Computed values

Formula; Symmetry; Functional; G [GPa]; Tensile modulus [GPa]
NiZrSi; Pnma; r2SCAN+rVV10; 110; 273